clean Si(001)-2×1, strained by −3.0% in its plane, reaction SiHCl3(g) → SiHCl2* + Cl* (dissociative adsorption; the two halves go to the two atoms of one dimer) at whichever two nearby dimer atoms give the lowest path (bare Si and bare Si), 2.22 nm² cell by r2SCAN+rVV10 -> r(Si-Si), bond formed, in the product geometry 2.33 Å, product-state bond length of the newly formed Cl–Si bond 2.08 Å
Si0.75Ge0.25(001) 2×1 surface with spectator H adatoms away from the reaction site, its in-plane lattice fixed to that of Si (−1.0% strain), reaction Si2H6(g) → SiH3* + SiH3* (dissociative adsorption) at the two atoms of one dimer (bare Si and bare Si), 2.36 nm² cell by r2SCAN+rVV10 (remark: one random arrangement of the alloy) -> product Si-Si bond distance (shorter of the two bonds formed) 2.33 Å, larger of the two new Si–Si bond distances in the product structure 2.34 Å
H-covered 4H-SiC(000-1) with bilayer steps, apart from the reacting sites, reaction SiH2Cl* + H* → SiH2* + HCl(g) (elimination from an adsorbed fragment; the group's Cl leaves with the other site's H, and its Si atom bonds to that site) at two neighbouring atoms of a step's edge (Si-SiH2Cl and Si-H), 2.62 nm² cell by r2SCAN+rVV10 -> r(Si-Si), bond formed, in the product geometry 2.41 Å